Simulation summary

tetragonal Al3Mo2 (I4/mmm, No. 139), -1.2% biaxial strain in the (001) plane; LDA; computed band gap: 0.00 eV